rhombohedral B2InO6V (space group R-3)
functional: SCAN
remark: doubtful: it includes the strain energy of another functional's geometry
mixing energy relative to InBO3 and VBO3 in the R-3c structure: 3.001 meV/atom